compound, case, theory, remark, result
O vacancy with added H and F near the interface of amorphous Al₂O₃ on amorphous InGaZnO₄, 5.1 Å into the amorphous Al2O3 from interface 1, TASK, one site in one model; a metastable level in HSE06; the same calculation in HSE06 missed its lab check, transition level above valence band of amorphous InGaZnO4 (+1/0) 0.40 eV
"substitutional copper (Cu_Ga) near the interface in an amorphous SiO₂-on-InGaZnO₄ stack, both layers amorphous", 2.8 Å into the amorphous InGaZnO4 from interface 1, DFT-r2SCAN, one site in one model; a metastable level in HSE06; the glass itself may hold the carrier; involves a charge at which the stack's own anions bond to each other, transition level above valence band of amorphous InGaZnO4 (+1/0) 0.01 eV
an O vacancy with added S near the interface of amorphous HfO2 on amorphous InGaZnO4, 0.0 Å into the amorphous HfO2 from interface 1, DFT-r2SCAN, one site in one model; a metastable level in HSE06; the glass itself may hold the carrier; includes a wider rearrangement of the stack; the same calculation in HSE06 missed its lab check, transition level above valence band of amorphous InGaZnO4 (+3/+2) 0.76 eV; transition level above valence band of amorphous InGaZnO4 (+1/0) 0.97 eV